[r2SCAN+rVV10] SnGeSeS(100) surface (P21/m): surface energy σ = 0.23 J/m^2
[r2SCAN+rVV10] Ca4Rh3H12 (Im-3m), (110) surface: surface energy σ = 1.05 J/m^2